First-principles data

- ZnAl₂SeS₃ in #1: r2SCAN (remark: signs depend on the cell's orientation) Pockels coefficient (r31) 0.20 pm/V, Pockels coefficient (r42) 0.15 pm/V, Pockels coefficient (r13) -0.13 pm/V, Pockels coefficient (r43) 0.12 pm/V, Pockels coefficient (r33) 0.11 pm/V, Pockels coefficient (r23) 0.08 pm/V
- Bi₂OSe₂ in #36: r2SCAN and r2SCAN+rVV10 (remark: signs depend on the cell's orientation) Pockels coefficient (r33) -11.3 pm/V, Pockels coefficient (r51) 7.76 pm/V, Pockels coefficient (r23) 4.11 pm/V, Pockels coefficient (r42) 4.08 pm/V, Pockels coefficient (r13) -0.27 pm/V